First-principles data

Ni6Zn2N [P4/mmm], Co_Zn defect, 1 in every 8 substituted / hybrid DFT (HSE06) / net magnetic moment of the simulation cell (spin only) 10.66 μB / max. atomic spin moment ms 2.353 μB
SiSn [P4322], (001) surface, 4.5 Å film, hydrogen-capped / MS-B86bl / VBM depth below vacuum 5.5 eV
Ca2Mg10AlGa3 [C2] / HSE03 / mean atomic volume 24 A^3/atom
cubic Laves phase YbRh2 / hybrid DFT (HSE06) / density of electronic states g(E) within roughly 0.4 eV on either side of the Fermi level 1.356 states/eV per atom / spin polarisation near the Fermi level -13.70 % / max. atomic spin moment ms 0.100 μB
Ca8As5Se [I-4], Bi_As defect (site 1 of 2), 1 in every 10 substituted / DFT (LDA) (remark: doubtful: it includes the strain energy of another functional's geometry) / ΔE_sub 1.0 eV
Hf2TaMoSi2 [Pmc21] / DFT (r2SCAN) / density of electronic states g(E) within roughly 0.4 eV on either side of the Fermi level 0.270 states/eV per atom
RbCuZnS2 [Cmme] / DFT-PBEsol (remark: doubtful) / hole effective mass mh* harmonically averaged over directions 1.351 m_0
AuAg3 [C2/m], (010) surface, 7.2 Å film / hybrid DFT (HSE06) (remark: doubtful: it includes the strain energy of another functional's geometry) / surface energy 0.9 J m-2